Mo_Si-V_Si pair in tetragonal MoSi2 [I4/mmm, no. 139] was studied in DFT (r2SCAN) (remark: not checked against measurements; a lower path may exist; uses lower magnetic states in which it wasn't relaxed), where its migration volume ΔVm along [001] equals 3.8 Å³, its Vineyard attempt frequency along c equals 52 THz and its absolute value of the imaginary vibrational frequency at the transition state for the jump along the c axis equals 2.9 THz.